Calculations on the initial uptake of MoO2Cl2 after the inhibitor benzotriazole (100 Pa; a full layer wherever it stays) on bare Mo(110) vs. a-SiO2 (4.1 OH/nm²) (precursor at 10 Pa) with transition-state theory on optB88-vdW//r2SCAN+rVV10 (no better than guessing on published processes) (remark: r2SCAN+rVV10 missed its lab check on sticking probabilities; first steps on ideal surfaces, not a film's selectivity; one patch of a glass that a learned potential made; the slab has a lower form; this approach missed its lab check on selectivity; uptake on Mo(110) may be too high; uptake on SiO2 may be too low) yield a log10 of the uptake rate ratio of Mo(110) to SiO2 at 250 °C of 6.1 and a log10 of the uptake rate ratio of Mo(110) to SiO2 at 400 °C of 5.7.